| formula | symmetry | case | functional | calculated VBM–CBM gap [eV] | measured |
|---|---|---|---|---|---|
| trigonal In₃Na₃SeS₅ | P31m | external pressure of 1 GPa | evGW0@r2SCAN | 3.25 | - |
| Sn3Si2C3 | Fmm2 | - | DFT (r2SCAN) | 0.00 | - |
| LiH2I | Pmmn | - | PBEsol0 | 5.95 | - |
| SnPt2S4Se2 | P3m1 | +1.5% uniaxial strain along [1-100] | r2SCAN+rVV10 | 0.58 | - |
| MgGeP2 | P-4m2 | -1.5% uniaxial strain along [100], other dimensions held | HSE03 | 0.76 | unstrained MgGeP2 (sphalerite, F-43m): band gap = 2.0 eV |
| rhombohedral Hg₄SSe₂Te | R3m | fixed Cd₄SSe₂Te cell | hybrid DFT (HSE06) | 0.00 | - |
| hexagonal Te₂Se | P6₃mc | - | HSE06+D3 | 0.84 | - |
| monoclinic In₂ZnLi₂Se₄S | Cm | - | hybrid DFT (HSE06) | 2.44 | - |
| Rb2LiMoF6 | Fm-3m | - | LDA (VWN) | 1.48 | - |
| tetragonal LiNaTeO₄ | I4̄ | uniaxial ε_[110] = +2.4%, ε⊥ = 0 | GW (G₀W₀@HSE06) | 6.86 | - |
| trigonal MgHg₅Se₂Te₄ | P3m1 | - | DFT (PBEsol) | 0.00 | - |
| Hf2AlN | C2/m | - | hybrid DFT (HSE06) | 0.00 | - |
| tetragonal SnGeO₄ | I4̄m2 | external pressure of 20 GPa | hybrid DFT (HSE06) | 4.09 | - |
| tetragonal WO3 | P4/ncc | - | hybrid DFT (HSE06) | 2.05 | WO3 (P21/c): band gap = 2.7 eV (n-type) |
| trigonal NaRbTeCl₆ | P312 | - | DD-RSH-CAM | 5.48 | - |
| tetragonal AlAgSiS₄ | I4̄ | biaxially strained by +0.5% in the (001) plane | hybrid DFT (HSE06) | 4.01 | - |
| Mo2CrMn3 | R-3m | - | hybrid DFT (HSE06) | 0.00 | - |
| C4SiGe5 | Cm | - | hybrid DFT (HSE06) | 0.00 | - |
| trigonal AlB₇P₈ | P3m1 | - | hybrid DFT (HSE06) | 1.39 | - |
| trigonal CsSbTeO₆ | P312 | - | hybrid DFT (HSE06) | 4.45 | - |
| In8SnPb | C2/m | -2.4% biaxial strain in the (010) plane, other dimensions held | HSE12s | 0.00 | - |
| SnPb3 | R3m | - | HISS | 0.00 | - |
| monoclinic Al₄Sb₃N | Cm | - | hybrid DFT (HSE06) | 0.00 | - |
| hexagonal MoYC₂ | P6₃/mmc | - | hybrid DFT (HSE06) | 0.00 | - |